[HSE06+D3] C3H4I2O2 (P2_1/c): calculated smallest direct gap = 3.979 eV
[rVV10] C22H18O2 (P-1), at 2 GPa: calculated smallest direct gap = 1.932 eV
[PBEsol+U] ZnAlSbSe (R3m) (remark: doubtful: the gap is so narrow that the bands may be crossed or inverted): calculated smallest direct gap = 0.109 eV
[HSE06] Ga2F3 (C2/m): calculated smallest direct gap = 3.758 eV